orthorhombic LaPd4Zn [Cmmm], neutral Pd vacancy defect (8-fold site), 36-atom cell by r2SCAN+SOC => density of states within about 0.4 eV of the Fermi level 0.344 states/eV per atom